Calculated properties

compound; symmetry; case; functional; remark; result
wurtzite AlN; No. 186; H-for-N substitution (HN), q = +2, defect density 1×10²⁰ cm⁻³, without phonon-carrier scattering, orientational average; PBEsol (partly with r2SCAN force constants) + T-matrix and Boltzmann transport; the same calculation in r2SCAN missed its lab check on dopants that give free carriers; κ_lat at 300 K with the defects modeled as pure mass disorder 294 W/(m K)
β-Ga₂O₃; No. 12; N-for-O substitution (NO), threefold-coordinated O site with two tetrahedral Ga neighbors, -1 charge state, free-carrier scattering neglected, defect concentration 1×10²⁰ cm⁻³, directionally averaged; PBEsol (partly with r2SCAN force constants) + T-matrix and Boltzmann transport; "the same calculation in r2SCAN missed its lab check on dopants that give free carriers; the defect's scattering is probably a little low"; LTC at 300 K with the defect modelled solely by changes in interatomic force constants 16.4 W/(m K)
beta-SiC; -; Sb-for-Si substitution (SbSi), q = +1, no scattering by free electrons or holes; PBEsol (partly with r2SCAN force constants) + T-matrix and Boltzmann transport; "the same calculation in r2SCAN missed its lab check on dopants that give free carriers; the defect's scattering is probably a little low; may not be converged in the phonon mesh; rough, as it's largely extrapolated to long waves; from a small supercell, whose images affect the defect strongly"; lattice part of the thermal conductivity at 300 K with 1 × 10²¹ defects per cm³ 64.4 W/(m K)
rutile SnO₂; -; C-for-O substitution (CO), orientationally averaged, 1×10²⁰ cm⁻³ defects in the +4 charge state, C displaced on relaxation into an interstitial–vacancy-like pair, without phonon–carrier scattering; r2SCAN + T-matrix and Boltzmann transport; "this method missed its lab check on dopants that give free carriers; the defect's scattering is probably a little low"; "lattice thermal conductivity κ_L at 300 K for a boundary mean free path of 20 nm 7.40 W/(m K); lattice thermal conductivity κ_L at 300 K for a boundary mean free path of 100 nm 10.4 W/(m K); lattice thermal conductivity κ_L at 300 K for a boundary mean free path of 1000 nm 13.7 W/(m K)"
ZnInGaO₄; No. 160; Mg-for-Ga substitution (MgGa), modeled as ordered, 1 x 10^20 defects per cm^3 of charge -1, ignoring phonon scattering by free carriers, mean over all directions; HSE06 (partly with r2SCAN force constants) + T-matrix and Boltzmann transport; "the same calculation in r2SCAN missed its lab check on dopants that give free carriers; the real, disordered material conducts heat much less well"; κ_lat at 300 K with the defects modeled as pure mass disorder 24.8 W/(m K)
C; Fd-3m; Y on C's site, neutral, 1 unpaired electron; HSE06 (partly with r2SCAN force constants) + T-matrix and Boltzmann transport; "the same calculation in r2SCAN missed its lab check; leaves out scattering by the defect's spin or reorientation; from a small supercell, whose images affect the defect strongly; rough, as an atom is too loosely held to be harmonic"; "κ_lat(300 K) at a defect concentration of 1×10¹⁷ cm⁻³ 2580 W/(m K); κ_ph (T = 300 K, n_def = 1 × 10¹⁸ cm⁻³) 2360 W/(m K); lattice heat conductivity for 1 × 10¹⁹ defects per cubic centimeter at 300 K 1450 W/(m K); κ_latt(300 K) at a defect concentration of 1×10²⁰ cm⁻³ 401 W/(m K)"
bixbyite In₂O₃; No. 206; F in an interstitial position (Fᵢ), q = -1, no scattering by free electrons or holes; HSE06 (partly with r2SCAN force constants) + T-matrix and Boltzmann transport; "the same calculation in r2SCAN missed its lab check on dopants that give free carriers; the defect's scattering is probably a little low"; "κ_lat(300 K) at a defect concentration of 1×10¹⁷ cm⁻³ 12.8 W/(m K); κ_ph (T = 300 K, n_def = 1 × 10¹⁸ cm⁻³) 12.7 W/(m K); lattice heat conductivity for 1 × 10¹⁹ defects per cubic centimeter at 300 K 12.7 W/(m K); κ_latt(300 K) at a defect concentration of 1×10²⁰ cm⁻³ 12.0 W/(m K); lattice part of the thermal conductivity at 300 K with 1 × 10²¹ defects per cm³ 8.76 W/(m K)"
hexagonal GaN; -; Pb-for-Ga substitution (PbGa), q = +1, defect density 1×10²⁰ cm⁻³, without phonon-carrier scattering, orientational average; r2SCAN + T-matrix and Boltzmann transport; "this method missed its lab check on dopants that give free carriers; the defect's scattering is probably a little low"; LTC at 300 K with the defect modelled solely by changes in interatomic force constants 185 W/(m K)
α-Al₂O₃; -; Ca-for-Al substitution (CaAl), q = -1, defect density 1×10²⁰ cm⁻³, without phonon-carrier scattering, orientational average; HSE06 (partly with r2SCAN force constants) + T-matrix and Boltzmann transport; "the same calculation in r2SCAN missed its lab check on dopants that give free carriers; the defect's scattering is probably a little low"; "lattice thermal conductivity κ_L at 300 K for a boundary mean free path of 20 nm 10.9 W/(m K); lattice thermal conductivity κ_L at 300 K for a boundary mean free path of 100 nm 17.3 W/(m K); lattice thermal conductivity κ_L at 300 K for a boundary mean free path of 1000 nm 25.3 W/(m K)"
zinc blende GaSb; -; Ge-for-Ga substitution (GeGa), charge state +1, free-carrier scattering neglected, defect concentration 1 × 10²⁰ cm⁻³; HSE06 (partly with r2SCAN force constants) + T-matrix and Boltzmann transport; "the same calculation in r2SCAN missed its lab check on dopants that give free carriers; the defect's scattering is probably a little low; the change in the bonds probably reaches beyond the atoms calculated"; "lattice thermal conductivity κ_L at 300 K for a boundary mean free path of 20 nm 4.62 W/(m K); lattice thermal conductivity κ_L at 300 K for a boundary mean free path of 100 nm 11.1 W/(m K); lattice thermal conductivity κ_L at 300 K for a boundary mean free path of 1000 nm 24.0 W/(m K)"
Ge-I; -; substitutional In (InGe), charge state -1, free-carrier scattering neglected, defect concentration 1 × 10²⁰ cm⁻³; HSE06 (partly with r2SCAN force constants) + T-matrix and Boltzmann transport; the same calculation in r2SCAN missed its lab check on dopants that give free carriers; "κ_lat at 300 K with the defects modeled as pure mass disorder 59.4 W/(m K); LTC at 300 K with the defect modelled solely by changes in interatomic force constants 53.5 W/(m K)"
β-Si3N4; P63/m; In on Si's site, charge -1, no free-carrier scattering, averaged over directions; r2SCAN + T-matrix and Boltzmann transport; "this method missed its lab check on dopants that give free carriers; the defect's scattering is probably a little low; may not be converged in the phonon mesh; rough, as it's largely extrapolated to long waves; this method makes the pure crystal's conductivity far too high"; lattice part of the thermal conductivity at 300 K with 1 × 10²¹ defects per cm³ 21.4 W/(m K)
zinc blende GaAs; -; Fe in an interstitial position (Feᵢ), neutral charge state, spin moment 2 μ_B, defect density 1×10²⁰ cm⁻³; PBEsol (partly with r2SCAN force constants) + T-matrix and Boltzmann transport; "the same calculation in r2SCAN missed its lab check; leaves out scattering by the defect's spin or reorientation"; lattice thermal conductivity at 300 K with defect scattering from force-constant changes only (defect mass neglected) 23.8 W/(m K)
B4 ZnO; -; Cu in an interstitial position (Cuᵢ), charge state +1, free-carrier scattering neglected, directionally averaged; PBEsol (partly with r2SCAN force constants) + T-matrix and Boltzmann transport; "the same calculation in r2SCAN missed its lab check on dopants that give free carriers; the defect's scattering is probably a little low"; "κ_lat(300 K) at a defect concentration of 1×10¹⁷ cm⁻³ 46.3 W/(m K); κ_ph (T = 300 K, n_def = 1 × 10¹⁸ cm⁻³) 45.6 W/(m K); lattice heat conductivity for 1 × 10¹⁹ defects per cubic centimeter at 300 K 40.9 W/(m K); κ_latt(300 K) at a defect concentration of 1×10²⁰ cm⁻³ 26.3 W/(m K); lattice part of the thermal conductivity at 300 K with 1 × 10²¹ defects per cm³ 10.5 W/(m K)"